First-principles data

Task: estimate the r²SCAN+D3(BJ) result for trigonal Hf3S2Se2Te2 in P3m1 (-0.75% biaxial strain in the (0001) plane).
Answer: softest optical mode frequency at q = 0 (negative if unstable) 16.56 cm⁻¹